Computed values

Crystal; Space group; System; Theory; Remark; Result
KTlSeS; Ima2; -; DFT-HSE06; -; calculated bandgap energy 2.1 eV
ordered TiS0.5Se1.5; Pm; -; rVV10; -; calculated bandgap energy 0.0 eV
intermetallic NiSn4; I4/mmm; (001) in-plane biaxial strain of -1.2%; MN15-L; -; mean density of states in a window of roughly ±0.2 eV centred on E_F 0.449 states/eV per atom
Pb4SSe2Te; R3m; -; DFT-r2SCAN; doubtful; hole effective mass m_h* harmonically averaged over directions 0.140 m_0